First-principles data

We ran MACE-MPA-0 (machine-learned potential) on PbZrO<sub>2</sub>Se in P4/mmm, no. 123 and found that its heat of formation is -1.9 eV atom⁻¹.
When ordered AlAs<sub>0.5</sub>P<sub>0.5</sub> in P3m1, no. 156 is calculated with DFT-LDA, the atomic volume is 21 Å³ per atom.
We ran GGA-PBE on CaCdSn<sub>2</sub> in P4/mmm, no. 123 ((001) in-plane biaxial strain of -1.2%) and found that its atomic volume is 26 Å³ per atom.
When AgIn<sub>4</sub> in I4/mmm, no. 139 is calculated with DFT-LDA (remark: doubtful: it includes the strain energy of another functional's geometry), the heat of formation is 0.0 eV atom⁻¹.
We ran PET-OMat-S (machine-learned potential) on CsCl-type LiHg in Pm-3m (-0.75% uniaxial strain along [110]) and found that its strain energy E<sub>s</sub> is 0.189 meV/atom and its tension-positive uniaxial stress is -0.442 GPa.
When ZnTe (zinc telluride) in P6<sub>3</sub>mc, no. 186 (under uniaxial strain of -0.5% in the [0001] direction) is calculated with GGA-PBEsol, the strain energy E<sub>s</sub> is 0.234 meV/atom and the tension-positive uniaxial stress is -0.428 GPa.
When TaMoCN in P-6 is calculated with GGA-PBEsol, the average DOS within approximately ±0.4 eV of the Fermi level is 0.181 states/eV per atom.
When CdTaO<sub>3</sub> in Pm-3m, no. 221 is calculated with vdW-DF, the heat of formation is -2.3 eV atom⁻¹.
When RbO<sub>4</sub>Cl in F-43m, no. 216 ((001) in-plane biaxial strain of -1.2%) is calculated with GGA-PBE, the strain energy E<sub>s</sub> is 0.539 meV/atom and the ⟨σ<sub>∥</sub>⟩ (tension positive) is -0.272 GPa.
We ran GGA-PBE on ordered Hf<sub>0.5</sub>Ti<sub>0.5</sub>S<sub>2</sub> in I-4m2, no. 119 (at 5 GPa) (remark: doubtful) and found that its average DOS within approximately ±0.2 eV of the Fermi level is 0.121 states/eV per atom.
We ran PET-MAD-S 1.6 (machine-learned potential) on InBAsSb in Pm, no. 6 and found that its compression modulus is 70 GPa.
When a two-dimensional structure of ordered In<sub>0.5</sub>Ga<sub>0.5</sub>Se (uniaxial Δa/a<sub>0</sub> = +3.2%, with a the shortest lattice vector) is calculated with GGA-PBEsol (remark: doubtful), the CBM depth below vacuum is 4.7 eV.
When ordered Ta<sub>0.5</sub>Nb<sub>0.5</sub>As<sub>0.5</sub>P<sub>0.5</sub> in Cm, no. 8 is calculated with GGA-PBEsol (remark: doubtful: it includes the strain energy of another functional's geometry), the heat of formation is -0.9 eV atom⁻¹.
When In2AlP3 in P3m1 is calculated with RPBE (remark: doubtful: it includes the strain energy of another functional's geometry), the heat of formation is -0.3 eV atom⁻¹.
When Pb<sub>2</sub>NbSnO<sub>6</sub> in P4/mmm, no. 123 (at 12 GPa) is calculated with GGA-PBE, the N(E<sub>F</sub>) is 0.599 states/eV per atom.
When EuGe2-type calcium disilicide in P-3m1, no. 164 ((11-20) in-plane biaxial strain of -2.25%) is calculated with MACE-MPA-0 (machine-learned potential), the lowest zone-centre optic mode frequency (negative when imaginary) is 180.6 cm-1.